DFT results

| crystal | symmetry | case | functional | empty surface states below conduction bottom [eV] | tensile surface stress averaged over directions [N/m] |
|---|---|---|---|---|---|
| Ni2La3O7-2222 | Cmcm, no. 63 | (100) facet, outermost layer O, subsurface La | r2SCAN | 0.25 | 2.4 |
| monoclinic FeBF5 | C2/c, no. 15 | (100) facet, outermost layer F, subsurface F and FeBF | r²SCAN+U | 0.39 | 0.2 |
| hexagonal lithium beryllium antimonide (LiBeSb) | P63mc, no. 186 | (10-10) facet, outermost layer half a layer of Li, subsurface BeSb | r2SCAN | 0.43 | -0.4 |
| orthorhombic MgCl2·H2O | Pnma, no. 62 | (001) facet, outermost layer H, subsurface O | r²SCAN+rVV10 | 0.24 | 0.0 |
| monoclinic bismuth indium chromium oxide (Bi2InCrO6) | P21/c, no. 14 | (10-1) facet, outermost layer O, subsurface O | r²SCAN+U | 0.67 | 1.6 |
| Be5Te3Se2 | I-4m2 | (1110) surface, ending in Be5Te3Se2 over Be5Te3Se2 | r2SCAN | 0.27 | 0.5 |
| orthorhombic YOF | Pnma, no. 62 | (100) facet, outermost layer F, subsurface Y | r2SCAN | 0.25 | 0.8 |
| monoclinic Ag3YP2S8 | C2/c, no. 15 | (001) facet, outermost layer P, subsurface 2 S and S | r2SCAN | 0.74 | 0.1 |
| rhombohedral gold chromium sulfide (AuCrS2) | R-3m, no. 166 | (01-15) facet, outermost layer half a layer of Au, subsurface S | r2SCAN | 0.13 | 0.5 |
| orthorhombic gadolinium gallium oxide (Gd3GaO6) | Cmc21, no. 36 | (110) facet, outermost layer O, subsurface Gd, O and Ga | r2SCAN | 0.36 | 0.1 |
| Ba3CdTa2O9 | P-3m1 | (0001) surface, ending in half a plane of Cd over Ba | r2SCAN | 2.37 | -0.2 |
| monoclinic CeLiP4O12 | C2/c, no. 15 | (001) facet, outermost layer O (out of PO2), subsurface O, PO (out of PO2) and PO | r²SCAN+U | 0.23 | 0.3 |